DFT (r2SCAN) predicts that the 197Au Mössbauer spectrum of triclinic Ag2ZnAuF6 [No. 2] has a quadrupole splitting (Au) of -0.72 mm/s, a field gradient Vzz (Au) of -6.75 ×10²¹ V/m² and a field gradient's asymmetry (Au) of 0.23. r²SCAN + SOC gives tetragonal MnRh5Zn2 [No. 139] a magnetic anisotropy constant of 0.58 MJ/m³ and a magnetic anisotropy energy of 0.39 meV per magnetic atom. r²SCAN + SOC predicts that tetragonal Ni6IrPt [No. 123] has an orbital moments (spins along c, Ir) of 0.174 μB, an orbital moments (spins along a, Ir) of 0.170 μB and an orbital moments (spins along a, Pt) of 0.118 μB. DFT (r2SCAN) gives tetragonal Fe3RhAl4 [No. 123] a field gradient Vzz (Rh) of 10.1 ×10²¹ V/m² and a field gradient's asymmetry (Rh) of 0.00. r²SCAN+U predicts that trigonal EuMg2OsH8 [No. 164] has a Curie temperature of 2.8 K and a spin wave stiffness of 1.3 meV Å². r²SCAN+rVV10 predicts that monoclinic In3AsS3 [No. 8] has a rms displacement along one axis at 298 K (In) of 0.130 Å, a rms displacement along one axis at 298 K (As) of 0.119 Å and a rms displacement along one axis at 298 K (S) of 0.143 Å. DFT (r2SCAN) gives the 197Au Mössbauer spectrum of tetragonal SrCuAuP [No. 129] a quadrupole splitting (Au) of 4.22 mm/s, a field gradient Vzz (Au) of 39.8 ×10²¹ V/m² and a field gradient's asymmetry (Au) of 0.00. DFT (r2SCAN) predicts that monoclinic SrMnZrN3 [No. 11] has a Neel temperature of 190 K and a magnon bandwidth of 164 meV. r²SCAN+rVV10 with HSE06 band edges gives an I_Te center in hexagonal barium monotelluride [No. 194] (at the chemical potential limit most favorable to the defect) a formation energy with Fermi level at valence band top (charge +1) of -1.78 eV, a formation energy with Fermi level at valence band top (charge 0) of 0.08 eV and a formation energy with Fermi level at valence band top (charge -1) of 2.11 eV. DFT (r2SCAN) predicts that hexagonal Hf3Ni2PtZn3 [No. 189] has a field gradient's asymmetry (Hf) of 0.19. DFT (r2SCAN) predicts that rhombohedral La6CoRh2Au [No. 146] has a field gradient Vzz (Au) of -16.3 ×10²¹ V/m² and a field gradient's asymmetry (Au) of 0.00. DFT (r2SCAN) gives rhombohedral TlBS2 [No. 166] a hole polaron mass of 3.2 m_e. r²SCAN with HSE06 band edges gives a Cl_O center in ilmenite-type calcium metastannate (at the chemical potential limit most favorable to the defect) (remark: further charges may be stable) a formation energy with Fermi level at valence band top (charge +1) of -1.22 eV. DFT (r2SCAN) gives the 197Au Mössbauer spectrum of tetragonal Er2Au2In [No. 127] a quadrupole splitting (Au) of 2.13 mm/s, a field gradient Vzz (Au) of 18.3 ×10²¹ V/m² and a field gradient's asymmetry (Au) of 0.78. r²SCAN with HSE06 band edges predicts that O vacancy in Ba2Nb2O7 [Cmc21] (site 4a at 0 0.3 0.21, in the growth that favours it most) (remark: further charges may be stable) has a formation energy with Fermi level at valence band top (charge 0) of 1.93 eV. r²SCAN + SOC gives monoclinic iron(III) oxyfluoride [No. 14] an orbital moments (spins along [1 0 0.30], Fe) of 0.017 μB and an orbital moments (spins along b, Fe) of 0.016 μB.